At the HSE06 level, calcium fluorosilicate (space group Fm-3m, no. 225) shows a calculated band gap of 9.7 eV.

According to HSE06, Li<sub>9</sub>SbAs<sub>2</sub> (space group I4/mmm, no. 139) has a calculated band gap of 1.5 eV.

According to r2SCAN+U, Na<sub>5</sub>Fe<sub>3</sub>O<sub>8</sub> (space group P-1, no. 2) has a largest atomic moment of 3.96 μB, a magnetisation of 0.00 T and a lead of parallel spins over the best other order of -18 meV per magnetic atom.

According to r2SCAN, vesignieite (BaCu<sub>3</sub>V<sub>2</sub>O<sub>8</sub>(OH)<sub>2</sub>) (space group C2/m, no. 12) has an energy of formation of -1.9 eV/atom.

According to a learned potential, Reuss's bound at 300 K, on a structure that the potential relaxed and DFT didn't, Ba<sub>2</sub>VSi<sub>2</sub>O<sub>7</sub>Br (space group P4bm, no. 100) has a Reuss bulk modulus at 300 K by a learned potential of 92 GPa.

According to r2SCAN+rVV10, HfP2S6 (space group Fdd2) has a volume of 26 Å³/atom.

At the PBEsol+DMFT at 600 K level, MnVSe2 (space group P-3m1) (double counting: following, kelvin: 600) shows a magnetic ions' share of the states at the poorer edge of that gap of 60 %.

According to HSE06, BaSrIrH<sub>5</sub> (space group P4/nmm, no. 129) has a calculated band gap of 1.0 eV.

At the r2SCAN level, Sm<sub>2</sub>O<sub>2</sub>Se (space group P-3m1, no. 164) shows an energy of formation of -3.4 eV/atom.

According to r2SCAN, strontium orthovanadate (space group R-3m, no. 166) has a shear modulus of 39 GPa and a Young's modulus of 102 GPa.

According to r2SCAN+rVV10, RbAlMoI<sub>7</sub> (space group Cmc2<sub>1</sub>, no. 36) has an energy of formation of -0.8 eV/atom.

According to r2SCAN, BeB<sub>4</sub>ON<sub>4</sub> (space group R3m, no. 160) has a density of 3.41 g/cm³, an energy above competing phases of 114 meV/atom and a cohesive energy of 6.64 eV/atom.